Calculated properties

monoclinic CeHo2TmN4 (space group P2/m) / r²SCAN / μ_Ce (4f moments of Ho and Tm not included) 0.43 μB